Calculated properties

We ran r²SCAN on Mg5CrSe6 (C2/m) and found that its shortest Cr–Se distance is 2.60 Å and its shortest Mg–Se distance is 2.69 Å.
We ran r²SCAN on CsRb₂PaO₄ (C2/m, monoclinic) and found that its energy separation between the two highest valence bands is 0.49 eV.
When La₂Cu₄InAl₃ (P4̄m2, tetragonal) is calculated with r²SCAN, the heat of formation is -0.39 eV/atom.
When K3AuGe4 (Pmmn) is calculated with r²SCAN, the electron effective mass m* is 0.57 m0.
When Mn₂Fe₃ (P4/mmm, tetragonal) is calculated with r²SCAN, the number of 3d electrons per manganese atom in filled states is 5.7, the barycentre of the filled part of the Mn 3d band referenced to the Fermi energy is -2.71 eV, the number of 3d electrons per iron atom in filled states is 6.7 and the barycentre of the filled part of the Fe 3d band referenced to the Fermi energy is -2.87 eV.
When MgMn₅Br₁₂ (C2/m, monoclinic) is calculated with r²SCAN+U+rVV10, the electron effective mass m* is 1.60 m0.
When NiTeS (Pmn2₁, orthorhombic) is calculated with r²SCAN, the electron effective mass m* is 0.85 m0.
We ran r²SCAN on Ba₂AgIn (P2₁/m, monoclinic) and found that its G is 9.4 GPa, its elastic modulus (E) is 24.9 GPa, its Poisson's ratio is 0.32, its mass per unit volume is 5.29 g cm⁻³, its bulk modulus under hydrostatic loading is 23.2 GPa and its universal anisotropy factor A_U is 0.49.